Crystal; Space group; Case; Theory; Remark; Result
CuCsBr3(100) surface; I4/mmm; 3.7 Å thick film; DFT (r2SCAN); -; ionization energy 5.80 eV
ordered MoS1.5Te0.5; C2/m; -; DFT-LDA; doubtful; electron effective mass 0.85 electron masses
CdCa2AsSb; Cmc21; -; PET-MAD-S 1.6 (machine-learned potential); -; bulk modulus 41 GPa
ThNAt; P4/nmm; -; rVV10; -; volume 28.0 Å³ per atom
Fe8Si(101) surface; I4/mmm; 6.2 Å thick film; DFT (r2SCAN); doubtful: this method may have relaxed the cell to another structure than the given one; work function 4.08 eV
PbCs2Cl2At2(100) surface; I4/mmm; 8.5 Å thick film; DFT (PBEsol); -; ionization energy 5.01 eV
Al3CuPt4; Fmmm; -; DFT (r2SCAN); -; formation energy -0.91 eV per atom
MoTaS3Se; P-3m1; neutral missing Mo atom (VMo), 36-atom supercell; hybrid DFT (HSE06); -; density of states within about 0.4 eV of the Fermi level 0.289 states/eV per atom
Hf2Sc3Sb3; P63/mcm; substitutional Ge impurity at the Sb site (GeSb), on 1 of 12 sublattice sites; PET-OMat-S (machine-learned potential); -; substitution energy -0.01 eV
Zn2Hg2SeTe3(11-20) surface; P3m1; 10.9 Å thick film; hybrid DFT (HSE06); -; theoretical smallest direct gap 1.541 eV
Sn2Ge3C; Cm; -; PET-MAD-S 1.6 (machine-learned potential); -; bulk modulus 67 GPa
RhNi2Zn3; P4/mmm; -; DFT (PBEsol); -; "density of states within about 0.2 eV of the Fermi level 0.348 states/eV per atom; shear modulus (Hill average) 65.56 GPa; Young's modulus (Hill average) 175.5 GPa; elastic constant C11 210.6 GPa; elastic constant C12 177.2 GPa; elastic constant C13 151.7 GPa"
Fe5GaAl4; P4/mmm; (110) surface, 8.1 Å film; hybrid DFT (HSE06); -; magnetic moment 1.20 μB per atom
Rh2NdB2C; I4/mmm; -; DFT (PBEsol); -; theoretical band gap 0.00 eV
Pt9VSc2; P4/mmm; neutral antisite Pt on the Sc sublattice (Pt_Sc), 24-atom supercell; DFT (r2SCAN); doubtful; "net spin moment of the cell 2.075 μB; largest spin moment on one atom 1.377 μB"
Rb2PdF6; Fm-3m; (111) surface, 4.9 Å film; DFT (PBEsol); -; ionization energy 6.81 eV